TaCoNiGa (F-43m) by DFT (PBEsol) → N(E) within ~0.4 eV of EF 0.879 states/eV per atom
Ru6Ga5P (Immm) by HSE06 hybrid DFT → N(E) within ~0.4 eV of EF 0.393 states/eV per atom
C20H16Br4InS8Se8 (P-1), at 1 GPa by BEEF-vdW → N(E) within ~0.4 eV of EF 0.067 states/eV per atom
Hf8Ni4As3P (Cm) by TM → N(E) within ~0.4 eV of EF 0.638 states/eV per atom
MnFePdNi (Pmmm) by DFT-LDA → N(E) within ~0.4 eV of EF 0.964 states/eV per atom, largest local spin magnetic moment μ_spin 2.987 μ_B
Fe6Co2MnNi (P4mm), P4mm order with 14% unlike pairs by r2SCAN meta-GGA → N(E) within ~0.4 eV of EF 0.646 states/eV per atom, electron spin polarization in an energy window around EF -55.94 %, largest local spin magnetic moment μ_spin 3.376 μ_B, energy per atom referenced to the P4mm-ordered phase with 0% unlike pairs 13.43 meV per atom
Zr2SnTiTe8 (C2/m), +3% biaxial strain in the (001) plane by v2-sregTM → N(E) within ~0.4 eV of EF 0.439 states/eV per atom
V4GaS8 (F-43m) by DFT (PBEsol) → N(E) within ~0.4 eV of EF 0.640 states/eV per atom
MnCoNi14 (Amm2), -3.6% uniaxial strain along [010] by r2SCAN meta-GGA → N(E) within ~0.4 eV of EF 1.036 states/eV per atom, electron spin polarization in an energy window around EF -71.87 %, largest local spin magnetic moment μ_spin 3.478 μ_B, strain energy 14.15 meV per atom, uniaxial tensile stress (negative in compression) -12.31 GPa
SrCa3Ru2Ga2 (Cm) by SG4 → N(E) within ~0.4 eV of EF 0.681 states/eV per atom
Cu9In2Ge (P4/mmm), +1% biaxial strain in the (110) plane by DFT (PBEsol) → N(E) within ~0.4 eV of EF 0.308 states/eV per atom, strain energy 1.681 meV per atom, avg. in-plane stress (+ = tension) 2.202 GPa
TaNb2Mn3 (I4/mmm) by DFT (PBEsol) → N(E) within ~0.4 eV of EF 0.459 states/eV per atom
FeB2 (P6/mmm) by r2SCAN meta-GGA → N(E) within ~0.4 eV of EF 0.457 states/eV per atom, electron spin polarization in an energy window around EF -7.39 %, largest local spin magnetic moment μ_spin 2.279 μ_B
CrWB8 (Pmn2_1), at 8 GPa by HSE06 hybrid DFT → N(E) within ~0.4 eV of EF 0.073 states/eV per atom
PtFe15 (Pm-3m) by DFT (PBEsol) → N(E) within ~0.4 eV of EF 0.904 states/eV per atom, electron spin polarization in an energy window around EF 17.50 %, largest local spin magnetic moment μ_spin 2.399 μ_B
Zn2SbTi3O8 (R-3m), +2% biaxial strain in the (10-10) plane, other dimensions held by DFT-LDA → N(E) within ~0.4 eV of EF 0.383 states/eV per atom